When trigonal Li3Ag3I5Br (space group P3m1) is calculated with DFT (LDA), the mean electron effective mass is 0.40 m_e.